Calculated properties

HSE06 hybrid DFT gives orthorhombic BaCaBeSb2 in Cmc21, No. 36 (ε_biax = -0.8% in the (100) plane) a calculated electronic band gap of 0.62 eV.
HSE06 hybrid DFT predicts that Hf2MoN in Immm (remark: without LO-TO splitting) has a maximum zone-center phonon frequency (no LO-TO splitting) of 750 cm^-1.
MS-B86bl predicts that cubic BaSr3O4 in Pm-3m, No. 221 (under 8 GPa) has a volume of 17.3 A^3/atom.
DFT (PBEsol) predicts that Al6P5As in C222 has a longitudinal wave velocity of the polycrystalline aggregate of 7.440 km/s, a transverse elastic wave velocity in the polycrystal of 4.144 km/s and a θD from the mean sound velocity of 499.2 K.
HISS+SOC gives Ga2GeTe in I-42d a calculated electronic band gap of 1.15 eV.
WC gives orthorhombic PdPtAu2Cu2In2 in C222, No. 21 (remark: doubtful: it includes the strain energy of another functional's geometry) an energy of mixing ΔE_mix (reference states: PtAuCuIn and PdAuCuIn, both in space group I-4m2) of 0.642 meV per atom.
r2SCAN meta-GGA gives cubic NbOsAs in F-43m, No. 216 (with the lattice vectors of NbOsSb) a mean nearest-neighbor separation of 2.685 Å and an average nearest-neighbor distance at the 4-coordinate As site of 2.685 Å.
HSE06 hybrid DFT predicts that tetragonal Tl2ZrBr5I in I4mm, No. 107 has a ΔHf of -1.33 eV atom⁻¹.